Calculated properties

Task: estimate the DFT-PBEsol result for Ir3RhIn4 (I4/mmm).
Answer: density of states N(E) averaged over approximately E$_{F}$ ± 0.4 eV 0.478 states/eV per atom

Task: estimate the DFT-PBEsol result for MgRh2Si (Cmcm).
Answer: Debye temperature from elastic constants 424.1 K

Task: estimate the DFT-HSE06 result for Hg5S3Se2 (C2) (remark: doubtful: it includes the strain energy of another functional's geometry).
Answer: formation energy per atom -0.24 eV/atom

Task: estimate the r2SCAN-L result for Ge$_{6}$SSe$_{3}$Te$_{2}$ (P1).
Answer: calculated widest gap in the density of states around E$_{F}$ 0.550 eV and calculated electronic gap between occupied and empty levels 0.550 eV

Q: What does DFT-PBEsol give for neutral antisite Pd on the Sc sublattice (12-fold site) in AuPd$_{2}$Sc$_{5}$ (I4/mcm) (32 atoms/cell)?
A: The density of states N(E) averaged over approximately E$_{F}$ ± 0.4 eV is 1.086 states/eV per atom.

Q: What does DFT-r2SCAN give for the (11-20) surface of CdZn4SeTe4 (R3m) (4.3 Å film)?
A: The E$_{surf}$ is 0.22 J m⁻².

Task: estimate the PBEsol+DMFT result for AgCrS$_{4}$Ti (P2/m).
Answer: maximum dynamically screened moment of a d shell in the paramagnetic state 3.042 μ_B and largest instantaneous d-shell moment m$_{inst}$ 3.279 μ_B

Task: estimate the TASK result for In-site Pb (next to 1 As and 3 P) in AsGaIn$_{2}$P$_{2}$ (Cm) (1/12 substitution) (remark: doubtful).
Answer: total spin moment m$_{s}$ of the cell 0.248 μ_B and largest local magnetic moment (spin contribution) 0.030 μ_B

As measured, Al4C3 (R-3m) has a band gap of 2.0 eV (approximate value).
Q: What does PBEsol+D3(BJ) give for rhombohedral Al$_{4}$C$_{3}$?
A: The calculated widest gap in the density of states around E$_{F}$ is 1.259 eV and the calculated electronic gap between occupied and empty levels is 1.259 eV.

Task: estimate the DFT-r2SCAN result for a KLi2AsBr6(10-10) slab (R-3) (7.7 Å thick layer).
Answer: ionization potential 6.65 eV

Q: What does LDA+U give for Zn-site Bi (site 2 of 3) in Mo$_{2}$O$_{9}$Zn$_{3}$ (P2$_{1}$/m) (1/6 substitution) (remark: doubtful: differences from other cells or methods may come from unequal k-meshes, smearings or other settings)?
A: The largest local magnetic moment (spin contribution) is 0.364 μ_B.

In the lab, HfO2 (phase not stated) shows a band gap of 5.5 eV (approximate).
Task: estimate the BEEF-vdW result for cotunnite HfO$_{2}$.
Answer: calculated widest gap in the density of states around E$_{F}$ 3.469 eV and calculated electronic gap between occupied and empty levels 3.469 eV

Q: What does DFT-HSE06 give for a (101) surface slab of AgTi (about 14 Å thick, with copper in place of the outermost silver)?
A: The calculated bandgap is 0.00 eV.

Q: What does DFT-HSE06 give for the (010) surface of Sr2Ag2ZrS5 (C2/m) (5.8 Å film)?
A: The E$_{surf}$ is 0.77 J m⁻².

Q: What does r2SCAN+SOC give for Hf-site Zr in Hf$_{2}$S (P$\bar{3}$m1) (1/18 substitution)?
A: The density of states N(E) averaged over approximately E$_{F}$ ± 0.4 eV is 0.282 states/eV per atom.

Q: What does r2SCAN0 give for CaH$_{2}$ (Fm$\bar{3}$m)?
A: The median optical transition energy E$_{med}$ is 8.584 eV.

Q: What does DFT-r2SCAN give for As substituting for O in AcOH (F-43m) (1 in 8)?
A: The total spin moment m$_{s}$ of the cell is 0.999 μ_B and the largest local magnetic moment (spin contribution) is 0.314 μ_B.

Q: What does HSEsol give for Zn substituting for Mn (5-fold site) in Mn3N2 (P4/mmm) (1 in 24)?
A: The total spin moment m$_{s}$ of the cell is 4.85 μ_B and the largest local magnetic moment (spin contribution) is 3.882 μ_B.

Task: estimate the LAK result for Hf$_{2}$Si (I4/mcm).
Answer: density of states N(E) averaged over approximately E$_{F}$ ± 0.4 eV 0.356 states/eV per atom

Q: What does DFT-r2SCAN give for InCrO3 (R-3)?
A: The formation energy per atom is -2.09 eV/atom.

Task: estimate the DFT-HSE06 result for the (100) surface of LaRu2SiAs (I4mm) (12.6 Å film) (remark: doubtful: it includes the strain energy of another functional's geometry).
Answer: E$_{surf}$ 1.93 J m⁻²

Q: What does MACE-MPA-0 (machine-learned potential) give for the (001) surface of MnGa12 (Im-3) (7.5 Å film)?
A: The E$_{surf}$ is 0.54 J m⁻².

Q: What does optPBE-vdW give for MnSn$_{2}$Zr$_{6}$ (P$\bar{6}$2m)?
A: The atomic volume is 21.7 A^3/atom.

Q: What does DFT-HSE06 give for PtTa (P4/mmm)?
A: The density of states N(E) averaged over approximately E$_{F}$ ± 0.2 eV is 0.398 states/eV per atom and the average electron speed at the Fermi level is 8.084 10⁵ m/s.